Calculated properties

Crystal & Symmetry & Method & Result \\
\hline
rhombohedral Sc$_{2}$AgZn$_{16}$ & R3m & r²SCAN & ⟨q$_{Bader}$⟩(Sc) 1.53 e; ⟨q$_{Bader}$⟩(Ag) -0.47 e; ⟨q$_{Bader}$⟩(Zn) -0.16 e \\
tetragonal ScPd$_{3}$In$_{2}$ & P4/mmm & r²SCAN & ⟨q$_{Bader}$⟩(Sc) 1.64 e; ⟨q$_{Bader}$⟩(Pd) -0.90 e; ⟨q$_{Bader}$⟩(In) 0.53 e \\